Calculated properties

## Pt₃CaS₄ (Pm3̄n, no. 223)
r2SCAN+rVV10 results
shear modulus: 43 GPa
Young's modulus: 116 GPa

## MgGa5O8 (P4332)
DFT-r2SCAN results
shear modulus: 73 GPa
Young's modulus: 193 GPa

## Sn₇Te₃S₁₀Cl₈ (P1, no. 1)
r2SCAN+rVV10 results
shear modulus: 8 GPa
Young's modulus: 22 GPa

## Mg₃La₂Li (R3̄m, no. 166)
DFT-r2SCAN results
shear modulus: 16 GPa
Young's modulus: 40 GPa

## Be₈GeSi₂As₂Se₇ (Pmn2₁, no. 31)
DFT-r2SCAN results
shear modulus: 57 GPa
Young's modulus: 138 GPa

## Al₂Fe₂As₂O₉ (Pbam, no. 55)
r2SCAN+U results
shear modulus: 62 GPa
Young's modulus: 157 GPa

## In₂HgSe₄ (I4̄, no. 82)
r2SCAN+rVV10 results
shear modulus: 16 GPa
Young's modulus: 41 GPa

## ZrRbCsTe₃ (P2₁/c, no. 14)
DFT-r2SCAN results
shear modulus: 6 GPa
Young's modulus: 17 GPa

## Pd3Pb2S2 (R-3m)
DFT-r2SCAN results
shear modulus: 22 GPa
Young's modulus: 60 GPa

## Rb4Cu2HgO4 (P21/c)
r2SCAN+U results
shear modulus: 7 GPa
Young's modulus: 19 GPa

## V₂TiC₃ (C2/m, no. 12)
DFT-r2SCAN results
shear modulus: 220 GPa
Young's modulus: 531 GPa

## SnCs₅P₃ (Pnma, no. 62)
DFT-r2SCAN results
shear modulus: 6 GPa
Young's modulus: 15 GPa

## Al₄AgNaK₂S₈ (P1̄, no. 2)
r2SCAN+rVV10 results
shear modulus: 14 GPa
Young's modulus: 37 GPa

## ZrTlCsTe₂Se (P2₁/c, no. 14)
DFT-r2SCAN results
shear modulus: 5 GPa
Young's modulus: 13.6 GPa

## CaB₆ (Pm3̄m, no. 221)
DFT-r2SCAN results
shear modulus: 92 GPa
Young's modulus: 231 GPa
experiment: Young's modulus = 452 GPa (CaB6 type)

## SnGa₃LiP₄ (R3m, no. 160)
r2SCAN+rVV10 results
shear modulus: 31 GPa
Young's modulus: 79 GPa

## GeAs2 (Pmc21)
DFT-r2SCAN results
shear modulus: 12 GPa
Young's modulus: 31 GPa

## BiRhMg (P2₁/c, no. 14)
r2SCAN+rVV10 results
shear modulus: 32 GPa
Young's modulus: 86 GPa

## YTcRu (Amm2)
DFT-r2SCAN results
shear modulus: 43 GPa
Young's modulus: 118 GPa

## Mg₂B₂N (R3̄m, no. 166)
DFT-r2SCAN results
shear modulus: 84 GPa
Young's modulus: 205 GPa

## NbTi₄N₄ (P3m1, no. 156)
DFT-r2SCAN results
shear modulus: 155 GPa
Young's modulus: 390 GPa

## V₂TiB₆ (Cmmm, no. 65)
DFT-PBEsol results
shear modulus: 260 GPa
Young's modulus: 599 GPa

## ordered Hg₀.₅Cd₀.₅S (P4̄m2, no. 115)
r2SCAN+rVV10 results
shear modulus: 14 GPa
Young's modulus: 40 GPa

## ScYRb₂S₄ (R3̄m, no. 166)
DFT-r2SCAN results
shear modulus: 30 GPa
Young's modulus: 76 GPa